DFT results

At the r²SCAN+rVV10 with HSE06 band edges level, a bismuth oxyiodide/bismuth oxybromide heterobilayer (remark: this method failed a lab check: barrier for holes) shows an E$_{v}$(bottom layer) - E$_{v}$(top layer) of -1.15 eV.